First-principles data

Compound; Space group; System; Functional; Remark; Calculated electronic band gap [eV]
PuOs₂Si₂; I4/mmm; -; DFT-LDA; -; 0.0
AuZn₂Ga; P4/mmm; (1 1 0) surface plane, 12.3 Å film; WC; -; 0.0
InAuZrTe3; -; (010) film, about 8 Å thick (on the ordered crystal's own axes); HSE06 hybrid DFT; doubtful; 0.2
Mo₅Pt₄; I4/mmm; (1 1 0) surface plane, 5.9 Å film; HSE06 hybrid DFT; -; 0.0
CuAsSe2; Pnma; -; DFT-LDA; -; 0.3
NbAu₂; P6/mmm; (11-20) surface plane, 4.6 Å film; DFT (PBEsol); -; 0.0
MnB₄; -; (010) thin film, about 11 Å thick; PBEsol+DMFT; -; 0.0
RbAu₂PSe₄; I222; (0 0 1) surface plane, 13.1 Å film; HSE06 hybrid DFT; -; 2.6
Cu₂HgSiSeTe₃; Cm; (0 1 0) surface plane, 8.5 Å film; r2SCAN meta-GGA; doubtful: the cells may differ in a second way, such as a distortion that only some of them made, so their differences needn't come from the stated change; 1.2
Ba₃Mg₄La; P4/mmm; (1 1 0) surface plane, 11.7 Å film; DFT (PBEsol); -; 0.0
CaRu₂C₂; I4/mmm; (1 0 0) surface plane, 7.5 Å film; HSE06 hybrid DFT; -; 0.0
CsPbTlBr₆; P312; (11-20) surface plane, 3.8 Å film; HSE06 hybrid DFT; -; 3.1
Ba₂CaTeO₆; Fm-3m; (1 1 0) surface plane, 11.8 Å film; r²SCAN+SOC; -; 3.1
Ga₄N₂PSb; Amm2; -; HSE06 hybrid DFT; -; 0.0
TmHg; Pm-3m; (1 1 0) surface plane, 10.4 Å film; DFT (PBEsol); -; 0.0
Sr₂HfTe₄; Pbam; (0 1 0) surface plane, 19.7 Å film; N12-SX; -; 1.3